## orthorhombic Mg1 O4 Ta2 [Pbcn, orthorhombic]
r2SCAN results
volume: 11 Å³/atom

## Li2CrF4 [C2/m]
r2SCAN+U results
net moment: 0.0 μB/atom